We ran r2SCAN on the (21-34) surface of Gd3YO6 in R-3 and found that its ionization potential is 4.53 eV.

When Sc2Te in #62 is calculated with HSE06, the calculated band gap is 0.00 eV.

When the (114) face of Pd2Pt5Zn in #139 is calculated with RPBE, the adsorption energy of H by RPBE is -0.41 eV.

When Fe4AlGe in #12 is calculated with r2SCAN, the largest atomic moment is 2.62 μB, the magnetisation is 1.57 T, the size of the spin polarisation at Fermi level is 30 % and the lead of parallel spins over the best other order is 88 meV per magnetic atom.

When interstitial Zn in ZrMoN in P4/nmm is calculated with r2SCAN (remark: with one N atom pushed out of its site, with the framework broken), the binding energy of one added Zn atom is -6.24 eV.

We ran r2SCAN on the (10-10) face of LaPtSn in #189 and found that its work function is 2.73 eV.

When SrZnOSe in #186 is calculated with HSE06, the calculated band gap is 3.26 eV.

We ran r2SCAN on a neutral vacancy on the molybdenum sublattice (V(Mo)) in Mo3Al4Ge2 in #5 and found that its change of the net moment by a vacancy is 0.00 μB.

When CaMg4Au2 in P42/mnm is calculated with r2SCAN, the net magnetic moment is 0.00 μB per atom.

We ran r2SCAN on LaPd4As2 in P42/mnm and found that its volume is 17.9 Å³ per atom.

When Sc2MgCu3 in P-3m1 is calculated with r2SCAN, the bulk modulus is 89 GPa.

We ran r2SCAN+rVV10 on magnesium carbodiimide in #166 and found that its depth of the self-trapped hole's level is 0.89 eV and its hole self-trapping energy is 0.22 eV.

When the (201) face of GdNi9In2 in #127 is calculated with r2SCAN, the surface energy is 1.84 J/m².

We ran r2SCAN on Sr6HoSc(BO3)6 in #148 and found that its bulk modulus is 80 GPa.

We ran r2SCAN on SrGa2Br6 in #146 and found that its density is 3.50 g/cm³, its energy above competing phases is 4 meV/atom and its cohesive energy is 3.11 eV/atom.

We ran r2SCAN+rVV10 on LiGeSbTe3 in Cm and found that its density is 5.81 g/cm³ and its cohesive energy is 3.01 eV/atom.

When BaVTeO6 in #163 is calculated with r2SCAN, the volume is 14.9 Å³ per atom.

We ran r2SCAN on ordered Sn0.25Ge0.5Si0.25 in #122 and found that its shear modulus is 49 GPa and its Young's modulus is 118 GPa.

As measured, MgNb2O6 (columbite, Pbcn) has a density of 5.04 g/cm³. When magnesium metaniobate in #14 is calculated with r2SCAN, the density is 4.94 g/cm³, the energy above competing phases is 85 meV/atom and the cohesive energy is 6.42 eV/atom.

When the (103) face of Zr2CdAl in #123 is calculated with r2SCAN, the work function is 3.92 eV.

We ran r2SCAN on tetragonal LaVO4 in I41/amd and found that its electronic permittivity by r2SCAN is 3.94.

When YSc2Rh in #62 is calculated with r2SCAN, the surface energy of the lowest termination of the easiest face is 1.01 J/m² and the work function of the lowest termination of the easiest face is 2.99 eV.

We ran r2SCAN on the (110) face of Hg27AsS26 in #216 and found that its surface energy is 0.25 J/m².

We ran band alignment in G0W0 (on r2SCAN's bands) on the (100) face of Bi2SeS2 in #62 and found that its ionisation energy by G0W0 is 6.19 eV and its electron affinity by G0W0 at the most stable face is 4.38 eV.

When Nb5In2 in #139 is calculated with r2SCAN+rVV10, the formation energy is -0.08 eV per atom.

When the (201) face of La8Sc7CrO24 in #2 is calculated with r2SCAN, the surface energy is 1.25 J/m².

When In7CrV8O32 in C2/m is calculated with r2SCAN, the density is 4.62 g/cm³, the energy above competing phases is 4 meV/atom and the cohesive energy is 5.40 eV/atom.

We ran r2SCAN+rVV10 on Pt2Cu3 in #166 and found that its formation energy is -0.14 eV per atom.

We ran RPA, on RPBE's structures on the (112) face of HoCu2Ge2 in #139 (sites: 1) and found that its adsorption energy of H in the RPA is -0.52 eV, its adsorption energy of CO in the RPA is -0.60 eV and its adsorption energy of H less that of CO in the RPA is 0.08 eV.

When manganese(II) hexacyanoosmate(II) in #162 is calculated with r2SCAN, the net magnetic moment is 0.00 μB per atom.

When the (0001) face of TiV2C2 in #166 (sites: 2) is calculated with RPA, on RPBE's structures, the adsorption energy of CO in the RPA is -2.06 eV.

When HoTiGe in #129 is calculated with LDA (remark: 4f levels left out), the calculated band gap is 0.00 eV.